Within rev-vdW-DF2, SiH2(NMe2)2 adsorbed on bare cubic TaN(100), distorted (coverage 0.65 per nm², intact) (remark: the thin slab distorts; the surface is metastable, as it has a lower form) is found to have a shortest bond from adsorbate Si to surface N of 1.75 Å. Within r2SCAN+rVV10, SiHCl3 adsorbed on amorphous Si3N4 (NH2: 4.3 nm⁻², NH: 4.3 nm⁻²) (non-dissociative adsorption, θ = 0.86 nm⁻²) (remark: one small patch, and a learned potential made the glass; the surface is metastable, as it has a lower form) is found to have a shortest bond from adsorbate Si to surface N of 2.06 Å, a shortest hydrogen bond (N-H···Cl, from the surface's H to the acceptor) of 2.31 Å, a largest change in Si-Cl bond length on adsorption of 0.175 Å and a largest change in Si-H bond length on adsorption of -0.002 Å.